[PBEsol+DMFT] Nb2VSi2 (niobium vanadium silicide) [P4/mbm, no. 127]: largest screened d-shell local moment in the paramagnetic phase = 0.455 μB, max. d-shell μ_inst = 1.917 μB, effective mass enhancement = 1.300
[SCAN] BaLa2SnO6 (barium lanthanum tin oxide) [R-3, no. 148]: V/N = 16.8 A^3/atom